Calculated properties

compound, system, functional, remark, result
bare (-111) surface of monoclinic ZrO2, "reaction Zr(CF3COO)2* + CF3COOH(g) → Zr(CF3COO)3* + H* (on O) at a top Zr atom (originally bonded to 6 O), 1.33 nm² surface cell", r²SCAN+rVV10, not checked against measurements; a state may be metastable, reaction energy of ligand uptake -2.03 eV
monoclinic hafnium dioxide, "V_O–N_O pair, first O site 3-coordinate by Hf, mean 2.08 Å, second O site 3-coordinate by Hf, mean 2.08 Å, spin-only moments 1 μB (charge +2) and 0 μB (charge +1), charge +1 in a higher-lying local minimum", HISS, one charge is never the lowest (negative U); such values missed their lab check, vertical emission energy for radiative electron capture at charge state +2 2.74 eV; optical ionization energy (vertical) for electron detrapping from charge +1 5.35 eV
interstitial H near the interface of Al2O3 on In-terminated InP(001), "0.7 Å into the amorphous Al2O3 from interface 2, the lower cation-terminated (001) face of InP against Al2O3, bonded to 1 O at charge +1, bonded to 1 In at charge -1", TASK, "one site in one model; a metastable level in HSE06; the H stays a proton, with its electrons on the stack's own atoms; the same calculation in HSE06 missed its lab check", Fermi level position above the InP VBM where the stable charge state changes between 0 and -1 0.50 eV
"dissociation of adsorbed MoF5 into adsorbed MoF4 and F on I-covered, Si-terminated tetragonal MoSi2(112) (5.6 I nm⁻²)", surface cell area 1.24 nm², harmonic transition-state theory on optB88-vdW//rev-vdW-DF2, "the same calculation in rev-vdW-DF2 missed its lab check on clean surfaces' barriers; the surface itself rearranges; the layer rearranges into a higher form than its reference, and a lower one may exist; the search may have missed a lower arrangement of the layer; may be too fast, as any rise to the separated fragments isn't counted; further bonds break past the saddle", "log10 of the rate constant of the forward reaction in s⁻¹ at 200 °C 5.0; log10 of the rate constant of the forward reaction in s⁻¹ at 300 °C 6.1; log10 of the rate constant of the forward reaction in s⁻¹ at 400 °C 6.9; log10(reaction probability per collision from the gas) at 300 °C, site blocking by the layer ignored -2.0"
antipolar orthorhombic (Pbca) ZrO2 with Al on 6.25% of the cation sites and W on 3.12% of the cation sites, "stress-free, one quasi-random Zr29Al2WO64 cell", r²SCAN+rVV10, not checked against measurements, energy referenced to the polar Pca21 structure 5.6 meV per formula unit
"amorphous SiO2 surface with OSiMe3 and OH coverages of 2.1 and 2.1 nm⁻², respectively", "etch step (*O)3Si(OSi(CH3)3) + HF(g) + NH3(g) → (*O)3SiF + NH3(g) + Si(CH3)3(OH)(g) (HF replacing OSi(CH3)3, with NH3 as the proton's relay), Si center with Si-O distances of 1.59, 1.61, 1.65 and 1.65 Å before reaction, 1.59 Å bond cleaved, 1.45 nm² simulation cell", HSE06-D3(BJ)//r²SCAN+rVV10 with a ωB97M-V cluster correction, r2SCAN+rVV10 missed its lab check on barriers; one patch of a glass that a learned potential made; one site of one small amorphous model; the saddle covers only part of the step, "energy barrier measured from an intermediate state 1.31 eV; saddle-point energy relative to the separated-reactant asymptote -0.45 eV; reverse activation energy from an intermediate 0.81 eV; ΔE_overall (maximum of later-state minus earlier-state energy, incl. desorption) 1.89 eV"
an O vacancy with added 2 F near the interface of SiO2 on the polar faces of GaN, "1.4 Å into the amorphous SiO2 from interface 2, the N face, (000-1), of GaN against SiO2", HISS, one site in one model; shallow levels aren't counted, stable charge from the valence band maximum to the conduction band minimum of GaN 0.00 e
bare monoclinic ZrO2(-111), "reaction Zr* + 2 B(CH3)3(g) → [2 B in Zr's place, with 2 CH3 adsorbed]* + Zr(CH3)4(g) at a top Zr atom (originally bonded to 6 O), 1.33 nm² cell", HSE06-D3(BJ)//r²SCAN+rVV10, not checked against measurements, reaction energy for the conversion step 3.54 eV